DFT results

| Formula | System | Theory | Remark | Result |
|---|---|---|---|---|
| interfacial Si dangling bond with two Si and one Ge neighbours at SiO₂ on Si₀.₅Ge₀.₅(001) coherently strained to Si | 0.8 Å into the Si0.5Ge0.5 from interface 2, total charge 0, reaction: Si-H + HF → Si-F + H2 | r²SCAN + harmonic transition-state theory | one path at one site in one model; only H's modes are counted; no tunnelling; not checked against measurements | H/D KIE for the reverse step at 125 °C 2.2; H/D KIE for the reverse step at 400 °C 2.0 |
| hydroxylated α-cristobalite SiO₂(101) (4.9 OH/nm², single silanols) | etch step (*O)3SiCl + H2O(g) → (*O)2SiCl(OH) + *OH (H2O breaking the Si-O back bond), cell area 1.63 nm² | r²SCAN+rVV10 | not checked against measurements | initial-state adsorption energy Ead (negative for binding) -0.76 eV |
| non-crystalline In-Zn oxide of metal composition In:Zn = 1:1 | O atom (bonded to 3 In and 1 Zn; 2.05 Å from the defect) at interstitial H (charge +1; as a hydroxyl; nearest metals In at 2.6 Å, In at 2.7 Å, In at 2.7 Å, In at 2.8 Å and In at 2.9 Å) | DFT (r2SCAN) | such values missed their lab check; a learned potential made the glass | C_Q(¹⁷O) -2.71 MHz; ηQ 0.17 |
| Ni(EtCp)2 adsorbed on Al/Ni-terminated NiAl(110) precovered with 21.9 Ni per nm² | supercell area of 1.64 nm² | rev-vdW-DF2 | the program warned about an electronic state | minimum adsorbate–surface C–Ni distance 2.02 Å; maximum C-C bond length within the adsorbate 1.53 Å; max. Ni-C bond length (adsorbate) 2.25 Å |